lanthanum gold germanide La4AuGe3 (Pmm2, orthorhombic) by r2SCAN -> ΔHf -0.91 eV/atom